DFT results

When Sr2LaNbO6 in Pmm2 (+3% biaxial strain in the (001) plane) is calculated with LDA, the electron effective mass is 0.54 mₑ. We ran GFN1-xTB (tight binding) on HfGeSi4N8 in Pm (remark: doubtful) and found that its electron effective mass is 6.87 mₑ. We ran SCAN on Li2CdSiO4 in C2221 and found that its electron effective mass is 0.49 mₑ. When rhombohedral Na2TaNbO6 in R-3 (-2% uniaxial deformation along [0001]) is calculated with r2SCAN+rVV10 (remark: doubtful), the electron effective mass is 0.50 mₑ. We ran PW91 on rhombohedral Cd7S6Se in R3m ((0001) in-plane biaxial strain of -1.5%) and found that its electron effective mass is 0.11 mₑ. We ran PBE on HfTiO4 in P-4m2 (on the lattice of HfSnO4) (remark: doubtful) and found that its electron effective mass is 1.17 mₑ. When InAlO3 in I4/mcm is calculated with revPBE, the electron effective mass is 0.21 mₑ. When trigonal barium cadmium tantalate in P-3m1 ((0001) in-plane biaxial strain of -0.75%) is calculated with PBE, the electron effective mass is 0.93 mₑ. When hexagonal Ca2AsH in P-6m2 (at 6 gigapascals) is calculated with LDA, the electron effective mass is 1.30 mₑ. When w-BN in P63mc (-2.4% uniaxial strain along [1-100]) is calculated with GLLB-SC, the electron effective mass is 0.43 mₑ. When trigonal Mg6S5Se in P3m1 is calculated with PBE, the electron effective mass is 0.25 mₑ. We ran GLLB-SC on zinc-blende germanium carbide in F-43m ((110) in-plane biaxial strain of -2.25%) and found that its electron effective mass is 0.32 mₑ. We ran PBE+D3(BJ) on orthorhombic TaMo2ReS8 in Pmm2 and found that its electron effective mass is 0.62 mₑ. When SiC in P-6m2 (-2% uniaxial strain along [1-100]) is calculated with LAK, the electron effective mass is 0.46 mₑ. Measurements on unstrained SiC (phase not stated) find an electron mass of 0.6 m_e (mean value). We ran RPBE on a 2D slab of WMoSe3Te (in-plane uniaxial ε = -0.75%, ⊥ shortest lattice translation) and found that its electron effective mass is 0.50 mₑ. When hexagonal In2GaAlS6 in P-6m2 (at 2 gigapascals) is calculated with PBEsol, the electron effective mass is 0.11 mₑ. When monoclinic Al2GeSiO7 in Cm is calculated with PBE, the electron effective mass is 0.45 mₑ. We ran PBEsol on In2Sc3Al3N8 in Pm and found that its electron effective mass is 0.28 mₑ. When orthorhombic HfSi2O6 in C222 (+1.2% shear deformation between [100] and [001]) is calculated with PBEsol, the electron effective mass is 0.57 mₑ. When monoclinic ZrGeSi2O8 in C2/m is calculated with GLLB-SC, the electron effective mass is 0.47 mₑ. When SrAl2ZrO6 in P4/mmm (at 2 GPa) is calculated with r2SCAN+D3(BJ), the electron effective mass is 0.64 mₑ. We ran PBEsol on tetragonal ordered Hf0.4Zr0.6O2 in I4/mmm ((001) in-plane biaxial strain of +3.6%) and found that its electron effective mass is 0.78 mₑ. We ran PBE on orthorhombic rubidium aluminate in Pna2_1 ((001) in-plane biaxial strain of -3%) and found that its electron effective mass is 0.39 mₑ. We ran PBE+D3 on monoclinic KAu3S2 in C2/m ((001) in-plane biaxial strain of -0.75%) and found that its electron effective mass is 0.39 mₑ.